Within r²SCAN, Cu2ZnIn2Se4S (space group Cm) is found to have a mean S–neighbor distance (4 nearest neighbors) of 2.349 Å and a mean Se–neighbor distance (4 nearest neighbors) of 2.522 Å.
ordered Y2Se0.5S2.5 (space group P-1) was studied in r²SCAN, where its mean S–neighbor distance (4 nearest neighbors) equals 2.741 Å.